DFT results

We ran ωB97M-V/SMD//B3LYP-D4 on the first transition state in the aqueous cleavage of the Ge-Si bond of GeH2(OH)-SiH3 (a cluster model of SiGe) by OH⁻ (3 further explicit waters, etchant at 1 mol/L, associative path; at this point: Ge-O forms and H transfer) and found that its bond order (Wiberg) of the Ge–Si linkage to the departing fragment is 0.97, its charge of the central Ge in Knizia's intrinsic atomic orbital scheme is 0.64 e, its IAO atomic charge on the departing Si atom is 0.40 e and its Wiberg bond index (WBI) for the incipient Ge–O bond is 0.21.
When the reaction Ti(cyclo[CCHCHCHCH])(Cp)* → Ti(Cp)* + cyclo[CCHCHCHCH]* on Al-terminated Al3Ti(110) is calculated with rev-vdW-DF2 (remark: this method puts whole depositions too far uphill), the energy change of the surface reaction, each species adsorbed on its own is 0.36 eV.
When atomic F adsorbed on bare C54-TiSi2(001) (coverage of 0.64 × 10¹⁴ cm⁻²) is calculated with r2SCAN+rVV10 (remark: the thin slab distorts; the surface is metastable, as it has a lower form), the closest bonding distance of adsorbate F to surface Ti is 1.80 Å.
We ran r2SCAN+rVV10 on the etch step (*Si)3SiH + HF(g) + NH3(g) → (*Si)3SiF + H2(g) + NH3(g) (HF replacing H, with NH3 as the proton's relay) on Si(111) whose top-layer Si atoms each carry one H (1.15 nm² surface cell) and found that its d_Si-F (new bond, product) is 1.62 Å.
We ran rev-vdW-DF2//r2SCAN+rVV10 on atomic F adsorbed on hydroxylated anatase TiO2(001), with 4.7 terminal OH per nm² (coverage of 0.78 × 10¹⁴ cm⁻²) (remark: not checked against measurements; the real surface's reconstruction is left out) and found that its energy of adsorption, negative when adsorption is favorable is -2.06 eV and its adsorption energy using one-half the total energy of free F2 as the zero is -0.89 eV.
When the gas-phase reaction GeH3(NCO) → GeH2 + HNCO is calculated with CCSD(T)//PBE0-D3(BJ) (remark: not checked against measurements), the Δ‡H at 298 K (one step) is 250.9 kJ/mol.
When a complex of interstitial H and an Al vacancy defect in corundum (aluminium oxide) (charge 0, spin 1, about C1 symmetry, nucleus: O with 3 Al at 1.80 to 1.88 Å, 2.8 Å from the atom with the most spin) is calculated with PBEsol on HSE06 geometries (remark: the ground state is unsure), the ¹⁷O hyperfine coupling (Axx + Ayy + Azz)/3 is -7.47 MHz, the ¹⁷O dipolar hyperfine coupling T (A∥ = a_iso + 2T) is -8.58 MHz, the ¹⁷O quadrupole coupling constant is -1.17 MHz and the Voronoi atomic spin population ρ is 0.125 electrons.
When N at the Σ7(321)[-111] symmetric tilt GB in fcc Rh (GB solute coverage = 1.23 atoms nm⁻²) is calculated with PBEsol (remark: the same calculation in r2SCAN missed its lab check), the solute segregation energy from its most stable site in bulk Rh to the most favourable segregation site (negative for exothermic segregation) is -0.92 eV.
When the gas-phase ion-pair formation e⁻ + TaCl3(OMe) → TaCl3⁻ + OCH3⁺ (rearranged) + e⁻ is calculated with B2GP-PLYP-D3(BJ)//ωB97X-D3(BJ) (remark: not checked against measurements; a ground state's spin is unsure), the thermodynamic threshold energy at 0 K is 10.56 eV.
When SiHCH2CHCH2 adsorbed at the Si-terminated (011) face of MnP-structured RhSi, with axes b < a < c is calculated with RPBE//rev-vdW-DF2 (remark: the same calculation in rev-vdW-DF2 missed its lab check), the formation energy (gas-phase references: CH4, SiH4, H2) is 2.61 eV.
We ran r²SCAN on an In atom (bonded to 5 O at 2.01 to 2.35 Å) in non-crystalline In-Zn oxide of metal composition In:Zn = 1:1 (pristine, quenched model 2) (remark: such values missed their lab check, which had only other elements; a learned potential made the glass; the sign means little, as η is near 1) and found that its QCC C_Q for In-115 is 232 MHz and its EFG asymmetry parameter η is 0.92.
When Ga-site Mg at a full basal ⟨a⟩ screw dislocation in GaN (gallium(III) nitride) in P6_3mc (Burgers vector 1/3⟨11-20⟩, line along ⟨11-20⟩, core structure: shuffle set, in the middle of a six-membered ring, one defect per 12.7 Å of line) is calculated with r²SCAN (remark: not checked against measurements), the 0/-1 charge-state transition energy at the dislocation core, referenced to the bulk valence band edge is 0.31 eV.